Computed values

| crystal | space group | case | theory | remark | result |
|---|---|---|---|---|---|
| γ-Mg2GeO4 | - | - | PBEsol | - | mean electron effective mass 0.32 m_e |
| ZnAl2Se4(101) slab | I-42m | 4.9 Å thick layer | vdW-DF2 | - | ionization energy 6.40 eV |
| Ti4Pd2SiGe3 | Amm2 | - | r2SCAN | - | formation energy -0.68 eV/atom |
| NiGeO3(0001) slab | R-3 | 9.1 Å thick layer | r2SCAN+rVV10 | - | electron affinity 3.50 eV |
| Ag2TeS2Se | Cmc21 | - | optB88-vdW | doubtful: it includes the strain energy of another functional's geometry | formation energy 0.01 eV/atom |
| RbKSc2As2O | I4mm | - | PBEsol | without LO-TO splitting | highest zone-center phonon frequency 353 cm-1 |
| half-Heusler TiPtGe | - | point defect Lu_Pt, 1 out of 8 | DD-PBE0 | - | computed widest gap near the Fermi level 0.285 eV; computed gap between filled and empty levels 0.285 eV; net spin moment of the cell 3 μB; largest spin moment on one atom 1.174 μB |
| LaZnSi | P63/mmc | point defect In_Si, 1 out of 12 | optB88-vdW | - | density of states within about 0.4 eV of the Fermi level 0.656 states/eV per atom |
| LuMn2Ge2(100) slab | I4/mmm | 7.7 Å thick layer | PBEsol | - | surface energy 1.99 J/m2 |
| Au2In2Bi | Cmc21 | (100) surface, 8.6 Å film | PBEsol | - | work function 4.25 eV |
| TiS3 | P21/m | Ca substituting for Ti, 1 in 8 | r2SCAN+rVV10 | - | lattice constant a 5.031 Å; lattice constant b 3.449 Å; lattice constant c 9.070 Å; mean distance from the doped site to its 8 nearest neighbours 2.836 Å; change in volume per atom 5.046 % |
| beta-InSe | - | neutral point defect V_In, supercell size: 32 atoms | HSE06+D3(BJ) | - | computed gap between filled and empty levels 0.000 eV |
| Pb2FeTaO6 | I4/m | (100) surface, 11.2 Å film | r2SCAN+rVV10 | not the ground state | net magnetic moment 0.50 μB/atom |
| SnGe11 | P1 | As substituting for Ge (site 9 of 11), 1 in 33 | PBEsol | - | density of states within about 0.4 eV of the Fermi level 0.160 states/eV per atom |
| ScAuAgGa | F-43m | - | TM | doubtful: it includes the strain energy of another functional's geometry | formation energy -0.47 eV/atom |
| K2AgAs | Cmcm | point defect Mn_Ag, 25% Mn substitution | PBEsol | - | net spin moment of the cell 4 μB; largest spin moment on one atom 3.685 μB |
| ScVO4(010) slab | P2/c | 10.4 Å thick layer | MS1 | - | electron affinity 5.11 eV |
| AgSbS2 | Pnma | - | HSE06 | - | mean electron effective mass 0.37 m_e |
| BaGa4 | I4/mmm | point defect Ge_Ga (4-fold site), 1 out of 20 | HSEsol | - | density of states within about 0.4 eV of the Fermi level 0.208 states/eV per atom |
| Pb6S2Te3Se | Cm | - | PBEsol | doubtful | hole mass (harmonic mean over directions) 0.107 m_e |
| TaWV2S8 | P3m1 | - | optB88-vdW | - | density of states within about 0.4 eV of the Fermi level 0.416 states/eV per atom; spin polarisation near the Fermi level -14.63 %; largest spin moment on one atom 0.854 μB |
| NaTmS2 | R-3m | - | PBEsol+SOC | - | net magnetic moment 0.44 μB/atom |
| Mg6PtIn2 | P31m | point defect Cd_In, 1 out of 12 | r2SCAN | - | substitution energy 0.20 eV |
| Hf3B2Bi | P63/mmc | neutral Bi vacancy, 36-atom cell, from the pure elements | PET-MAD-S 1.6 (machine-learned potential) | - | formation energy 1.68 eV |
| Mg2SeI2 | P-3m1 | 2D form, 2L | HISS+SOC | - | electron affinity 3.17 eV |
| B8 AlAs | - | point defect Si_As, 1 out of 36 | rVV10 | doubtful: it includes the strain energy of another functional's geometry | substitution energy 1.10 eV |
| TiSi4C5 | Imm2 | Ge substituting for C (next to 4 Si), 1 in 25 | r2SCAN+SOC | doubtful: it includes the strain energy of another functional's geometry | substitution energy 3.40 eV |
| MoIrSi | Pnma | point defect As_Si, 1 out of 8 | optB86b-vdW | doubtful: it includes the strain energy of another functional's geometry | substitution energy 1.24 eV |
| Zn6Sb3AsO12 | Pc | - | PBEsol | doubtful | hole mass (harmonic mean over directions) 4.797 m_e |
| YPdBC | - | (100) film, about 9 Å thick (on the ordered crystal's own axes), with Pt for the outermost Pd | AM05 | - | computed band gap 0.00 eV |
| Ca2ZrO4 | Pbam | (010) surface, 9.8 Å film | HSE06 | - | surface energy 1.15 J/m2 |
| Hg2Zn3Se3Te2(010) slab | Cm | 4.2 Å thick layer | r2SCAN+D3(BJ)-ATM | - | electron affinity 3.58 eV |